First-principles data

| Compound | Symmetry | Method | Result |
|---|---|---|---|
| monoclinic Pt₂S₆Sb | C2/m | r2SCAN+rVV10 | ⟨q_Bader⟩(Pt) 0.53 e; ⟨q_Bader⟩(Sb) 1.44 e; ⟨q_Bader⟩(S) -0.42 e |
| orthorhombic H₂I₃Na | Cmc2₁ | r2SCAN+rVV10 | ⟨q_Bader⟩(Na) 0.86 e; ⟨q_Bader⟩(H) -0.02 e; ⟨q_Bader⟩(I) -0.27 e |
| orthorhombic silver aluminum selenide (AgAl₄Se₇) | Pmn2₁ | r2SCAN+rVV10 | ⟨q_Bader⟩(Ag) 0.33 e; ⟨q_Bader⟩(Al) 2.22 e; ⟨q_Bader⟩(Se) -1.31 e |
| KMnAmWO6 | P21 | r2SCAN+U | ⟨q_Bader⟩(K) 0.84 e; ⟨q_Bader⟩(Mn) 1.58 e; ⟨q_Bader⟩(Am) 2.13 e; ⟨q_Bader⟩(W) 3.15 e; ⟨q_Bader⟩(O) -1.28 e |